{"formula": "trigonal Sn3MoS7Te", "sg": "#156", "xc": "r2SCAN+rVV10", "density of states within about 0.4 eV of the Fermi level [states/eV per atom]": 0.364}